Calculated properties

Q: What does SevenNet-l3i5+D3(BJ) (machine-learned potential) give for PbHfZn2O6 (space group R3, No. 146)?
A: The formation energy is -1.9 eV per atom.

Q: What does optB86b-vdW give for NbCoSi2 (space group Pmmm, No. 47) (on the lattice of CoVSi2)?
A: The net spin moment is 0.0 μB/atom.

Task: estimate the r2SCAN0 result for zinc silicon nitride (ZnSiN2) (space group P3m1, No. 156) (at 3 GPa).
Answer: calculated minimum direct energy gap 2.933 eV

Task: estimate the DFT-HSE06 result for a sheet of NbInN2Br2.
Answer: calculated band gap Eg 2.2 eV

Task: estimate the DFT (LDA) result for L12 Ir3Sc (space group Pm-3m, No. 221) (remark: doubtful).
Answer: average vF 4.324 10⁵ m/s

Task: estimate the DFT (LDA) result for Sn2PtS5Se (space group Cm) (remark: doubtful: the k-points may have missed a band edge, or a crossing of bands).
Answer: CBM effective mass 0.66 m_e

Q: What does PBE+D3 give for a sheet of InBi3SeSTe4 (remark: doubtful)?
A: The ionization potential is 5.3 eV.

Task: estimate the PW91 result for Zr2SiN4 (space group Pm, No. 6) (remark: doubtful: it includes the strain energy of another functional's geometry).
Answer: formation energy -1.1 eV per atom

Q: What does DFT-PBE give for Sn8AuPt (space group C222, No. 21) (-1.2% biaxial strain in the (010) plane)?
A: The volume is 25 A^3/atom.

Task: estimate the rVV10 result for ZrVS2Te2 (space group P-6m2, No. 187).
Answer: crystal density 5.541 g/cm³, avg. NN distance rNN 2.709 Å, unit-cell parameter a 3.401 Å, c-axis lattice parameter 13.80 Å and ⟨dNN⟩ (V site, 6-fold coordination) 2.439 Å

Task: estimate the PET-MAD-S 1.6 (machine-learned potential) result for PtZrGe2 (space group Pmn2_1, No. 31) (+3.6% biaxial strain in the (010) plane).
Answer: volume 19 A^3/atom

Experimentally, MgF2 (P42/mnm) has an optical gap of 11.8 eV (single crystal, approximate one-photon absorption edge).
Task: estimate the DFT-r2SCAN result for rutile magnesium fluoride (space group P4_2/mnm, No. 136).
Answer: calculated band gap Eg 8.0 eV